Calculated properties

- amorphous InGaZnO4, Ga atom (bonded to 4 O; 3.47 Å from the defect) at an O vacancy (charge 0; the missing O was bonded to 2 In and 1 Ga; nearest metals In at 1.9 Å, In at 1.9 Å, Ga at 3.0 Å, In at 3.1 Å and Ga at 3.5 Å): HSE06 on r²SCAN geometries (remark: such values missed their lab check; a learned potential made the glass) ⁷¹Ga quadrupolar coupling constant C_Q 16.5 MHz
- non-crystalline Ga2O3, Ga atom (bonded to 4 O; to 5 O without the defect; 2.61 Å from the defect) at an O vacancy (charge +2; the missing O was bonded to 3 Ga; nearest metals Ga at 2.6 Å, Ga at 2.8 Å, Ga at 2.8 Å, Ga at 3.0 Å and Ga at 3.2 Å): r2SCAN (remark: such values missed their lab check; a learned potential made the glass) ⁷¹Ga quadrupolar coupling constant C_Q 12.1 MHz, electric-field-gradient (EFG) asymmetry η 0.31